DFT results

DFT (PBEsol) predicts that an ultrathin sheet of ordered In0.375Ga0.625Se has a formation energy per atom of -0.51 eV atom⁻¹.

DFT (r2SCAN) predicts that a neutral La self-interstitial (La_i) in lanthanum hexaboride (Pm-3m) (B-rich environment, 28 atoms per supercell) has an energy of formation of 15.88 eV.

r2SCAN+D3(BJ) predicts that a neutral I-on-Bi antisite in demicheleite-(I) (BiSI) (Pnma) (24-atom cell) has a mean outward NN displacement Δr around the defect of 0.120 Å and a maximum host-atom displacement of 0.473 Å.

MACE-MPA-0 (machine-learned potential) gives LaErO3 (P3m1) a C11 of 182.2 GPa, a C12 of 137.5 GPa, a C13 of 77.56 GPa, a C33 of 145.2 GPa and a C44 of 52.60 GPa.

Experiment gives unstrained CoFe (Pm-3m) an ordered moment of 2.9 μB (for Fe, ordered alloy, neutron diffraction and magnetometer). DFT (PBE) gives CoFe (P-3m1) (with +1.5% equibiaxial strain applied parallel to (0001)) (remark: not the ground state; doubtful: the run may have ended in a false, metastable or unconverged electronic or spin state) a DOS within ~0.4 eV of E_F of 1.372 states/eV per atom, a spin polarization near the Fermi level of -0.79 % and a maximum site-projected spin moment of 1.360 μB.

DFT (LDA) predicts that Sb4SSeTe4 (Cm) (remark: doubtful: the gap is so narrow that the bands may be inverted) has an electron effective mass of 0.26 m0.

PBE0@PBE predicts that the (11-20) Mg2CdZnO4 surface (P3m1) (6.6 Å thick) has a calculated lowest direct band-gap energy E_dir of 4.049 eV.

DFT (PBEsol) predicts that an ultrathin sheet of Zn2PI (remark: doubtful) has a CBM depth below vacuum of 2.76 eV.

DFT (PBEsol) gives the (010) ordered Sn0.5Ge0.5O2 surface (Cmmm) (9.8 Å thick) a surface energy per unit area of 1.21 J m-2.

As measured, Sb2Se3 (Pnma) has an electron affinity of 4.15 eV. PBE+D3(BJ) gives a sheet of rhombohedral Sb2Se3 (R-3m) (2 layers) a CBM depth below vacuum of 4.89 eV.

DFT (PBE) gives a neutral Cu-site vacancy (V_Cu) (site 4 of 4) in InCu7O4 (P2/m) (24-atom simulation cell) a mean outward NN displacement Δr around the defect of 0.131 Å and a maximum host-atom displacement of 0.135 Å.

optB88-vdW predicts that GaSc3O6 (R3) has an average volume per atom of 11.4 Å^3/atom.

GFN1-xTB (tight binding) predicts that Se-site P (P_Se) (site 6 of 6) in SnPt3S2Se6 (P3m1) (substitution level 1/24) has a DOS within ~0.4 eV of E_F of 0.258 states/eV per atom.

DFT (PBE) gives an ultrathin sheet of CuAlI4 (C2/m) (1L) a CBM depth below vacuum of 3.83 eV.

revPBE+D3 gives an ultrathin sheet of β-gallium(II) sulfide (P6_3/mmc) (layer count 2) a CBM depth below vacuum of 3.61 eV.

DFT (LDA) gives a neutral Al-site vacancy (V_Al) in CdZnAl4O8 (F-43m) (28-atom simulation cell) a calculated max. energy gap near E_F of 2.790 eV and a calculated gap between the highest occupied and lowest unoccupied levels of 0.000 eV.

DFT (PBE) predicts that neutral Zn on the Al site (Zn_Al) (site 2 of 2) in defect chalcopyrite zinc aluminum selenide (35-atom simulation cell) has a mean outward NN displacement Δr around the defect of 0.052 Å and a maximum host-atom displacement of 0.055 Å.

DFT (PBEsol) predicts that CsCl-type ruthenium aluminide has a DOS within ~0.4 eV of E_F of 0.712 states/eV per atom.

DFT (PBEsol) predicts that the (10-10) NbW2 surface (P-3m1) (7.8 Å thick) has a calculated bandgap energy of 0.00 eV.

DFT (LDA) gives the (0001) ordered Sn0.5Ge0.5 surface (P-6m2) (H-terminated 14.4 Å slab) a calculated bandgap energy of 0.00 eV.

PET-OMat-S (machine-learned potential) gives Hf2Zr3N5 (Immm) a minimum optical phonon frequency ω_min at the Γ point (imaginary modes negative) of 109.8 cm-1.

TPSS predicts that a neutral Ca vacancy in CaIn2 (P63/mmc) (36-atom cell, In-rich) (remark: doubtful: it includes the strain energy of another functional's geometry) has an energy of formation of 0.53 eV.

PET-OMat-S (machine-learned potential) gives AuIn4 (Ccce) an average volume per atom of 26.0 Å^3/atom.

r2SCAN+rVV10 predicts that HfSnS4 (P3m1) has a calculated max. energy gap near E_F of 1.341 eV and a calculated gap between the highest occupied and lowest unoccupied levels of 1.341 eV.